{"formula": "Zr-Ni-Ag compound ZrNi₂Ag₃", "sg": "#191", "case": "on the lattice of ZrNi2Zn3", "xc": "PBEsol", "calculated band gap [eV]": 0.00}
{"formula": "Y₃InCu₄O₈ (yttrium indium copper oxide)", "sg": "#166", "xc": "HSE06", "calculated band gap [eV]": 3.14}
{"formula": "Bi2ScO4F", "sg": "C2/m", "xc": "PBE0", "calculated band gap [eV]": 4.28}
{"formula": "Au-Cu-Sn compound Au₄CuSn₃", "sg": "#25", "xc": "LDA", "remark": "doubtful: it relaxed to a cell whose proportions differ from the given one's by over 8%", "DOS near E_F (about ±0.2 eV) [states/eV per atom]": 0.304}
{"formula": "Y-Au-Ag-Mg compound YAuAgMg", "sg": "#216", "xc": "r2SCAN-L", "DOS near E_F (about ±0.2 eV) [states/eV per atom]": 0.658, "average Fermi velocity [10⁵ m/s]": 5.693}
{"formula": "ScBiV₂O₈ (scandium bismuth vanadium oxide)", "sg": "#119", "xc": "evGW0@PBEsol", "calculated band gap [eV]": 4.44}
{"formula": "Mg2PdIn", "sg": "P4/mmm", "xc": "PBEsol", "bulk modulus B_0 [GPa]": 75}
{"formula": "Pb5SSe4", "sg": "C2/m", "xc": "r2SCAN", "remark": "doubtful", "CBM effective mass [m_e]": 0.15}